First-principles data

At the DFT-r2SCAN level, the Σ97 (5 5 12)[1-10] symmetric tilt grain boundary in bcc Ta (remark: may depend on the cell's size) shows a shortest distance between two tantalum atoms of 2.52 angstrom.